Task: estimate the r2SCAN meta-GGA result for a (11-20)-oriented surface of Br6 Cs1 Ge1 Sb1 (P312) (7.2 Å film).
Answer: calculated minimum direct band gap 3.068 eV

Q: What does DFT (PBEsol) give for a (010)-oriented surface of C1 K1 N1 S1 (Pbcm) (6.6 Å film)?
A: The calculated minimum direct band gap is 4.335 eV.

Q: What does HISS give for the (001) surface of Y2Te3 (Fddd) (6.4 Å film)?
A: The calculated minimum direct band gap is 2.148 eV.

Q: What does HSE06 hybrid DFT give for a (100)-oriented surface of Ag1 La1 Se3 Sr1 (P21/m) (15.3 Å film)?
A: The calculated minimum direct band gap is 2.149 eV.

Task: estimate the HSE06@PBE result for a 2D sheet of Ga1 In3 Se4 (Pm) (1 layer).
Answer: calculated minimum direct band gap 2.380 eV

Task: estimate the HSE06 hybrid DFT result for Al2 As3 Ga1 (P63mc).
Answer: calculated minimum direct band gap 1.869 eV

Q: What does HSE06+D3 give for a sheet of In2Te5 (C2/m) (2 layers)?
A: The calculated minimum direct band gap is 1.901 eV.

Q: What does HSE06+D3 give for Ru1 Se2 (C2/m)?
A: The calculated minimum direct band gap is 0.813 eV.

Q: What does HSEsol give for the (010) surface of MgHg2Te3 (Imm2) (13.8 Å film)?
A: The calculated minimum direct band gap is 1.477 eV.

Q: What does HSE06+D3 give for a 2D sheet of Cl2 N2 S3 (P21) (1 layer)?
A: The calculated minimum direct band gap is 2.867 eV and the hole effective mass (harmonic mean over directions) is 1.486 m₀.

Q: What does HSE06+D3 give for a 2D sheet of rhombohedral InSe (1 layer)?
A: The calculated minimum direct band gap is 2.409 eV and the hole effective mass (harmonic mean over directions) is 3.746 m₀.
In experiments on bulk InSe (rhombohedral, R3m), the smallest direct gap is 1.35 eV.

Task: estimate the MS1 result for a (010)-oriented surface of Mg1 S1 Se3 Zn3 (Cm) (10.0 Å film).
Answer: calculated minimum direct band gap 2.693 eV